Computed values

According to DFT-LDA, HfWS2Te2 [P3m1] has a D(E) averaged from about 0.2 eV below to about 0.2 eV above E_F of 0.376 states/eV per atom.

According to r²SCAN, CaAuAg [Imma] has a D(E) averaged from about 0.2 eV below to about 0.2 eV above E_F of 0.551 states/eV per atom, a direction-averaged Drude plasma frequency of 5.258 eV and a ρ_0λ averaged over transport directions of 12.61 10⁻¹⁶ Ω m².

At the GAM level, calcium zinc aluminum silicide (CaZn2AlSi) [I-4m2] shows a D(E) averaged from about 0.2 eV below to about 0.2 eV above E_F of 0.185 states/eV per atom.

At the HSEsol level, Pd3 S3 Se2 Te1 [P3m1] shows a D(E) averaged from about 0.2 eV below to about 0.2 eV above E_F of 0.267 states/eV per atom.

According to r²SCAN, lanthanum zirconium indium oxide (La2ZrInO) [P4/mmm] has a D(E) averaged from about 0.2 eV below to about 0.2 eV above E_F of 0.926 states/eV per atom, a direction-averaged Drude plasma frequency of 3.186 eV, a Drude plasma frequency for light polarized in the basal plane of 2.993 eV, an unscreened plasma frequency along c of 3.540 eV, a ρ_0λ averaged over transport directions of 16.30 10⁻¹⁶ Ω m² and a basal-plane resistivity scaling figure of merit (ρ_0λ) of 20.00 10⁻¹⁶ Ω m².

At the GGA-PBEsol level, MoSi2-type Zr2Pd [I4/mmm] shows a D(E) averaged from about 0.2 eV below to about 0.2 eV above E_F of 0.672 states/eV per atom and a mean carrier speed at the Fermi energy of 4.269 10⁵ m/s.

At the r²SCAN level, intermetallic AuZn [P-6m2] shows a D(E) averaged from about 0.2 eV below to about 0.2 eV above E_F of 0.363 states/eV per atom.

According to TASK, manganese tin nitride (MnSnN2) [I-42d] (remark: not the ground state) has a D(E) averaged from about 0.2 eV below to about 0.2 eV above E_F of 0.019 states/eV per atom and a largest single-site spin moment (m_max) of 4.495 Bohr magnetons.

According to DFT-LDA, copper tin antimonide (CuSn2Sb) [R-3m] (lattice fixed to that of AuSn2Sb) has a D(E) averaged from about 0.2 eV below to about 0.2 eV above E_F of 0.514 states/eV per atom and a mean carrier speed at the Fermi energy of 8.866 10⁵ m/s.

At the DFT-LDA level, Ag3In2Ge [P6/mmm] shows a D(E) averaged from about 0.2 eV below to about 0.2 eV above E_F of 0.429 states/eV per atom.

At the HSE level, intermetallic V4Rh [I4/m] shows a D(E) averaged from about 0.2 eV below to about 0.2 eV above E_F of 0.480 states/eV per atom.

At the SCAN+rVV10 level, Cu1 H1 Se1 [P-1] shows a D(E) averaged from about 0.2 eV below to about 0.2 eV above E_F of 0.587 states/eV per atom.

At the AM05 level, intermetallic AgSn [Cmcm] shows a D(E) averaged from about 0.2 eV below to about 0.2 eV above E_F of 0.378 states/eV per atom and a mean carrier speed at the Fermi energy of 9.958 10⁵ m/s.

At the DFT-LDA level, Hf3TaC2N2 [Cmmm] shows a D(E) averaged from about 0.2 eV below to about 0.2 eV above E_F of 0.269 states/eV per atom.

At the GGA-PBEsol level, C1 Hf4 Mg2 N1 [P-3m1] shows a D(E) averaged from about 0.2 eV below to about 0.2 eV above E_F of 0.592 states/eV per atom, a polycrystalline shear modulus in the Voigt-Reuss-Hill approximation of 65.40 GPa, a Hill Young's modulus E_H of 163.8 GPa, a stiffness matrix element C11 of 242.3 GPa, a stiffness matrix element C12 of 61.03 GPa and a stiffness matrix element C13 of 50.14 GPa.

According to vdW-DF3-opt1, intermetallic Y2Ru2Ga [Immm] has a D(E) averaged from about 0.2 eV below to about 0.2 eV above E_F of 0.757 states/eV per atom.

According to optB88-vdW, Ca1 Ge1 Ni1 Si2 [I4mm] has a D(E) averaged from about 0.2 eV below to about 0.2 eV above E_F of 0.295 states/eV per atom.

At the r²SCAN+rVV10 level, intermetallic VWIrAu [Pmmm] shows a D(E) averaged from about 0.2 eV below to about 0.2 eV above E_F of 0.613 states/eV per atom, a mean carrier speed at the Fermi energy of 4.173 10⁵ m/s, a direction-averaged Drude plasma frequency of 5.241 eV and a ρ_0λ averaged over transport directions of 10.32 10⁻¹⁶ Ω m².

At the r²SCAN+rVV10 level, Co2Al2Si [P-3m1] (+1% uniaxial strain along [0001]) shows a D(E) averaged from about 0.2 eV below to about 0.2 eV above E_F of 0.586 states/eV per atom, a strain energy E_s of 1.081 meV/atom and an axial stress under uniaxial loading (tensile positive) of 2.789 GPa.

At the r²SCAN level, Ru7Rh2 [P-31m] shows a D(E) averaged from about 0.2 eV below to about 0.2 eV above E_F of 0.978 states/eV per atom.

At the DFT-LDA level, barium tungsten arsenide (BaWAs3) [C2/m] (at a pressure of 4.5 GPa) shows a D(E) averaged from about 0.2 eV below to about 0.2 eV above E_F of 0.353 states/eV per atom.

According to HSE, L12 Au3Cu ((110) biaxial strain, ε = -1%) (remark: doubtful: the k-mesh, or the interpolation on it, may be too coarse) has a D(E) averaged from about 0.2 eV below to about 0.2 eV above E_F of 0.271 states/eV per atom and a mean carrier speed at the Fermi energy of 9.848 10⁵ m/s.

According to r²SCAN, intermetallic ZrTaNb2 [Fm-3m] has a D(E) averaged from about 0.2 eV below to about 0.2 eV above E_F of 1.602 states/eV per atom, a mean carrier speed at the Fermi energy of 4.581 10⁵ m/s, a polycrystalline shear modulus in the Voigt-Reuss-Hill approximation of 29.79 GPa, a Hill Young's modulus E_H of 84.01 GPa, a stiffness matrix element C11 of 201.7 GPa and a stiffness matrix element C12 of 132.4 GPa.

According to r²SCAN, intermetallic LaTaNbAu2 [I-4m2] has a D(E) averaged from about 0.2 eV below to about 0.2 eV above E_F of 1.191 states/eV per atom.

According to HISS, ordered RuGa0.5Al0.5 [Fm-3m] (lattice fixed to that of Co2GaAl) has a D(E) averaged from about 0.2 eV below to about 0.2 eV above E_F of 0.493 states/eV per atom and a mean carrier speed at the Fermi energy of 7.617 10⁵ m/s.

According to r²SCAN+SOC, yttrium scandium selenide (YScSe2) [R3m] has a D(E) averaged from about 0.2 eV below to about 0.2 eV above E_F of 0.297 states/eV per atom and a mean carrier speed at the Fermi energy of 2.868 10⁵ m/s.

At the WC level, intermetallic Mo5Pt3 [Cmmm] (lattice fixed to that of Nb5Pt3) shows a D(E) averaged from about 0.2 eV below to about 0.2 eV above E_F of 1.074 states/eV per atom.

At the GGA-PBEsol level, intermetallic BaLaIn2 [P4/mmm] shows a D(E) averaged from about 0.2 eV below to about 0.2 eV above E_F of 0.718 states/eV per atom, a mean carrier speed at the Fermi energy of 3.881 10⁵ m/s, a polycrystalline shear modulus in the Voigt-Reuss-Hill approximation of 18.54 GPa, a Hill Young's modulus E_H of 47.67 GPa, a stiffness matrix element C11 of 46.87 GPa and a stiffness matrix element C12 of 30.57 GPa.

At the r²SCAN level, intermetallic HfTaCu [P4/nmm] shows a D(E) averaged from about 0.2 eV below to about 0.2 eV above E_F of 0.779 states/eV per atom, a polycrystalline shear modulus in the Voigt-Reuss-Hill approximation of 59.88 GPa, a Hill Young's modulus E_H of 158.8 GPa, a stiffness matrix element C11 of 206.2 GPa, a stiffness matrix element C12 of 116.0 GPa and a stiffness matrix element C13 of 126.2 GPa.

According to GGA-PBEsol, barium zinc silicide (Ba2ZnSi) [Amm2] has a D(E) averaged from about 0.2 eV below to about 0.2 eV above E_F of 0.809 states/eV per atom, a mean carrier speed at the Fermi energy of 1.977 10⁵ m/s, a polycrystalline shear modulus in the Voigt-Reuss-Hill approximation of 11.01 GPa, a Hill Young's modulus E_H of 28.69 GPa, a direction-averaged Drude plasma frequency of 1.580 eV and a ρ_0λ averaged over transport directions of 50.89 10⁻¹⁶ Ω m².

At the MS-B86bl level, intermetallic Cd4RhCu [I422] shows a D(E) averaged from about 0.2 eV below to about 0.2 eV above E_F of 0.223 states/eV per atom.

According to r²SCAN+rVV10, Ge1 V1 W1 [I4mm] has a D(E) averaged from about 0.2 eV below to about 0.2 eV above E_F of 0.920 states/eV per atom and a mean carrier speed at the Fermi energy of 3.662 10⁵ m/s.